Calculated properties

r²SCAN run on Ba (barium metal) in Fm-3m finished: lattice constant a = 6.451 Å, ρ = 3.397 g/cm³, average nearest-neighbor distance ⟨d_NN⟩ = 4.562 Å, shortest interatomic distance = 4.562 Å; vs experiment: Ba (bcc, Im-3m): density = 3.59 g/cm³ (293 K, X-ray diffraction)
GGA-PBE run on GeSnI4, sheet finished: E_vac − E_CBM = 3.96 eV
GGA-PBEsol run on (0 0 1) MoAlB MAB phase surface in Cmcm, 6.2 Å thick film finished: work function = 4.50 eV
MACE-MPA-0+D3(BJ) (machine-learned potential) run on SiGe3C4 in P-43m finished: isotropic aggregate V_S = 4.729 km/s, Debye temperature (elastic) = 687.3 K